Calculations on RbScAu2Sb2 (P-3m1, no. 164) with r2SCAN+rVV10 yield a N(EF) with SOC of 0.25 per eV per atom.
With r2SCAN+rVV10, we obtain for PdRhTe6 (R-3, no. 148) a small-sphere absorption in water over the 400–700 nm range of 12 μm²/μm³ and a small-sphere absorption in water over the 700–1350 nm range of 3.2 μm²/μm³.